association complex formed by GaH(C2H5)2 and AlH3 in the gas phase before they exchange ligands to yield GaH2(C2H5) and AlH2(C2H5), singlet / ωB97X-D3(BJ) / Ga-C bond length (bond that breaks during the reaction): 1.96 Å / Ga-C MBO (bond broken on reaction): 1.03 / Al-H bond length (bond that breaks during the reaction): 1.73 Å / Al-H MBO (bond broken on reaction): 0.53 / Ga–H separation for the bond created by the reaction: 1.78 Å / Ga-H Mayer bond order (bond formed by the reaction): 0.41
pre-reactive complex for the protonolysis reaction Ga(C2H5)2F + HF → Ga(C2H5)F2 + C2H6 in the gas phase, singlet / ωB97X-D3(BJ) / Ga-C bond length (bond that breaks during the reaction): 1.95 Å / Ga-C MBO (bond broken on reaction): 1.04 / H-F bond length (bond that breaks during the reaction): 0.98 Å / H-F MBO (bond broken on reaction): 0.79 / Ga–F separation for the bond created by the reaction: 2.29 Å / Ga-F Mayer bond order (bond formed by the reaction): 0.24